Within r2SCAN, the (10-11) surface of CaZrO3 in R-3c (ending in half a plane of CaO over O, from the bulk band edges) is found to have an electron affinity (EA) of 1.55 eV.

A (011)-oriented surface of ScMgYSe4 in Imma (outermost layer half a layer of Y, subsurface Mg, from the bulk band edges) was studied in r2SCAN+rVV10, where its electron affinity (EA) equals 3.53 eV.

A (010)-oriented surface of SnMgAsP in Cc (outermost layer Mg, subsurface SnAsP, from the bulk band edges) was studied in HSE06, where its electron affinity (EA) equals 3.93 eV.

Within r2SCAN, a (0001)-oriented surface of V2Zn2BaO8 in P-3 (outermost layer half a layer of Ba, subsurface 3 O, from the bulk band edges) is found to have an electron affinity (EA) of 1.23 eV.